First-principles data

formula; space group; case; method; remark; result
K4ThO4; C2/m; neutral Th-on-K antisite (4-fold site), 27-atom cell; BEEF-vdW; doubtful; "net spin moment of the cell 0.333 μB; largest spin moment on one atom 0.034 μB"
perovskite CdSnO3; -; tin-site vanadium, substitution level 1/8; PBEsol; -; "net spin moment of the cell 0.926 μB; largest spin moment on one atom 0.767 μB"
Ga6AlCN6; C2221; dopants on mutually distant sites; PBEsol; doubtful: the moment doesn't fit the electron count, so bands are partly filled on this k-mesh; "net spin moment of the cell 1.234 μB; largest spin moment on one atom 0.213 μB"
elpasolite-type K2LiFeF6; -; neutral vacant potassium site (Va(K)), supercell size: 30 atoms; HISS; -; net spin moment of the cell 14 μB